formula	space group	system	theory	remark	ΔHf [eV/atom]
Te4 V5	I4/m, tetragonal	-	r2SCAN meta-GGA	doubtful	-0.49
Hf1 S3 Se1 Ta1	Pm, monoclinic	2D form, 1-layer-thick film	HSE06+D3(BJ)	doubtful: it includes the strain energy of another functional's geometry	-1.27
As1 Cu1 Te3	Cmc2₁, orthorhombic	-	MACE-MPA-0 (machine-learned potential)	-	-0.02
Hf3 N7 Ti1 Zr3	I4mm, tetragonal	-	GGA-PBEsol	-	-1.88